Computed values

Task: estimate the r2SCAN meta-GGA result for In5 Sc4 Zr1 (P4/mmm).
Answer: Sc 3d PDOS at E_F (states/eV/Sc atom) 0.76, Zr 4d PDOS at E_F (states/eV/Zr atom) 0.87, In 5s PDOS at E_F (states/eV/In atom) 0.019 and In 5p PDOS at E_F (states/eV/In atom) 0.15

Q: What does r²SCAN+U give for Ba2 Fe11 Ge2 O22 (P-3m1)?
A: The number of electrons in occupied 4p states per Ge atom is 1.0, the occupied Ge 4p band center relative to the Fermi level is -5.97 eV, the number of electrons in occupied 2p states per O atom is 5.2 and the occupied O 2p band center relative to the Fermi level is -4.73 eV.

Task: estimate the r2SCAN meta-GGA result for Y8RuGa2 (C2/m).
Answer: avg. Bader charge (Y) 1.08 e, avg. Bader charge (Ru) -3.44 e and avg. Bader charge (Ga) -2.51 e

Task: estimate the HSE06 hybrid DFT result for AgVI4 (C2/m).
Answer: largest unsigned sphere-projected magnetic moment among vanadium sites 2.08 μ_B

Q: What does HSE06 hybrid DFT give for KLiRuF6 (P312)?
A: The calculated smallest valence-to-conduction band separation at the same k-point is 2.53 eV.

Q: What does r2SCAN meta-GGA give for Ge1 Ni2 Zr2 (P4/mbm)?
A: The free-carrier plasma energy without interband screening is 3.90 eV, the smallest principal value of unscreened ħω_p is 2.67 eV, the lowest plasmon frequency is 17.06 eV, the solar-weighted absorptance of an optically thick sample is 41 %, the T_lum (film thickness 10 nm) is 18 % and the hyperbolic bandwidth is 0.00 eV.

Q: What does r2SCAN meta-GGA give for CuZn2 (C2/m)?
A: The Drude plasma frequency is 8.80 eV, the Fermi velocity v_F (rms) is 12.7 ×10⁵ m/s, the λ × ρ_0 is 8.37 ×10⁻¹⁶ Ω m², the minimum unscreened plasma frequency is 8.35 eV, the Drude plasma energy (maximum over directions) is 9.07 eV and the ρ_0λ along the best axis is 7.75 ×10⁻¹⁶ Ω m².

Task: estimate the r²SCAN+rVV10 shifted to the HSE06 gap result for Ge2 P2 Se6 (Pc).
Answer: refractive index at 16° from [001] at a wavelength of 589 nm 3.18, index of refraction along b at a wavelength of 589 nm 3.31 and n (λ = 589 nm, E at 18° to a) 3.42

Q: What does r2SCAN meta-GGA give for UNpIr6 (P4/mmm)?
A: The magnitude of the Np spin magnetic moment with spin-orbit coupling is 2.43 μ_B.

Q: What does r2SCAN meta-GGA give for Ca7Au3 (P63mc)?
A: The worst-axis ρ_0λ is 29.5 ×10⁻¹⁶ Ω m².

Task: estimate the r2SCAN meta-GGA result for B10 H10 Li2 (P6₄22).
Answer: valence-band separation E_v1 − E_v2 0.00 eV

Task: estimate the r²SCAN+U result for Fe1 Ni2 O6 Sn1 (R3).
Answer: heat of formation -1.5 eV atom⁻¹

Q: What does r2SCAN meta-GGA give for Cr1 Hg1 Ir1 O6 (C2)?
A: The net magnetization is 0.0 μ_B/atom.

Task: estimate the r²SCAN+rVV10 result for At1 Fr3 O4 (Imm2).
Answer: valence-band separation E_v1 − E_v2 0.64 eV

Q: What does r2SCAN meta-GGA give for Nb1 Ru2 Zr1 (P4/mmm)?
A: The λ at the reflectance dip is 740 nm and the reflectance at the local minimum of the reflection spectrum is 49 %.

Task: estimate the r²SCAN shifted to the HSE06 gap result for Cs1 O4 P1 Zn1 (Pnma).
Answer: energy at which direct absorption first reaches 1 per micrometre 6.87 eV, calculated optical absorption onset relative to E_g 0.89 eV, energy at which direct absorption first reaches 10 per micrometre 7.61 eV, direct optical absorption coefficient α at λ = 589 nm 0.00 per μm and ideal solar cell efficiency η (thickness L = 0.5 μm, direct absorption) 0.0 %

Task: estimate the r²SCAN+rVV10 result for Ba4AgZn (P4/mmm).
Answer: number of electrons in occupied 5p states per Ba atom 6.0, occupied Ba 5p band center relative to the Fermi level -14.39 eV, number of electrons in occupied 4d states per Ag atom 9.9, occupied Ag 4d band center relative to the Fermi level -4.82 eV, number of electrons in occupied 3d states per Zn atom 10 and occupied Zn 3d band center relative to the Fermi level -7.16 eV

Task: estimate the r2SCAN meta-GGA result for Co1 Rh1 Y2 (P4/mmm).
Answer: average volume per atom 20 Å³/atom

Q: What does r2SCAN meta-GGA give for Ba2TlIn (Amm2)?
A: The Drude plasma frequency is 2.00 eV, the Fermi velocity v_F (rms) is 4.90 ×10⁵ m/s, the λ × ρ_0 is 65.9 ×10⁻¹⁶ Ω m², the minimum unscreened plasma frequency is 1.92 eV, the Drude plasma energy (maximum over directions) is 2.05 eV and the ρ_0λ along the best axis is 64.8 ×10⁻¹⁶ Ω m².

Task: estimate the HSE06 hybrid DFT result for Bi1 K3 Np2 Se6 (C2/m).
Answer: calculated VBM–CBM gap 2.5 eV

Task: estimate the r2SCAN meta-GGA result for Ce9 Ni26 P12 (P-6m2).
Answer: net magnetization 0.0 μ_B/atom

Q: What does HSE06 hybrid DFT give for Cl6 Fr3 Np1 (C2/m)?
A: The calculated VBM–CBM gap is 3.4 eV.

Task: estimate the r2SCAN meta-GGA result for F6 Ga1 Sr1 (Fm-3m).
Answer: imaginary part of the interband dielectric function at 3 eV 0.00 and imaginary part of the interband dielectric function at 5 eV 0.00

Task: estimate the r²SCAN+rVV10 result for C8H12CdN8O4 (P21/c).
Answer: average volume per atom 10 Å³/atom

Task: estimate the r2SCAN meta-GGA result for GeTe2O6 (C2/c).
Answer: valence-band separation E_v1 − E_v2 0.32 eV

Q: What does r²SCAN+rVV10 give for Cl4 Cu1 K1 Rb1 (P2₁/m)?
A: The E above hull is 50 meV atom⁻¹, the cohesive energy is 3.23 eV atom⁻¹ and the mass density is 2.86 g/cm³.

Q: What does r2SCAN meta-GGA give for Sr2Ca5Sn3N2 (Cmmm)?
A: The compression modulus is 48 GPa.

Q: What does HSE06 hybrid DFT give for Nb1 Ni1 O4 (C2/m)?
A: The calculated VBM–CBM gap is 1.0 eV.

Q: What does HSE06 hybrid DFT give for InZrI6 (C2)?
A: The largest unsigned sphere-projected magnetic moment among indium sites is 0.24 μ_B and the largest unsigned sphere-projected magnetic moment among zirconium sites is 0.22 μ_B.

Task: estimate the r2SCAN meta-GGA result for As4 Hf1 Ni2 Pd2 Ti1 Zr1 (Pm).
Answer: average volume per atom 16 Å³/atom

Q: What does r2SCAN meta-GGA give for O6 Sb1 Sr1 Te1 (P-31c)?
A: The unsigned quadrupole coupling constant (QCC) of Sb is 52.2 MHz, the highest nuclear quadrupole resonance frequency of antimony is 15.7 MHz, the EFG tensor eigenvalue V_zz for Te is 3.30 ×10²¹ V/m², the Te-site field-gradient asymmetry parameter is 0.03, the EFG tensor eigenvalue V_zz for O is 9.46 ×10²¹ V/m² and the O-site field-gradient asymmetry parameter is 0.84.

Task: estimate the r2SCAN meta-GGA result for Ag2 Pd5 Pt2 (P-1).
Answer: elastic stiffness C45 2.9 GPa, elastic stiffness C46 -22.3 GPa and elastic stiffness C56 -0.3 GPa